Simulation summary

We ran r²SCAN with semicore states on an O atom (bonded to 1 In, 1 Ga and 1 Zn at 1.85 to 2.10 Å) in amorphous InGaZnO4 with a low mass density of 5.53 g cm⁻³ (defect-free quenched configuration #5) (remark: such values missed their lab check; a learned potential made the glass) and found that its nuclear quadrupole coupling constant C_Q of ¹⁷O is 6.82 MHz.
When one H2O molecule on free-standing monolayer h-BN with a triangular nine-atom hole (six B and three N) whose 9 rim atoms each carry one H (in its physisorption well on the way in) is calculated with r²SCAN+rVV10, the distance between the closest pair of molecule O and sheet H atoms is 2.38 Å, the longest O-H bond length in the molecule is 0.975 Å, the displacement of the most displaced sheet atom is 0.23 Å and the total spin magnetic moment is 0.00 μ_B.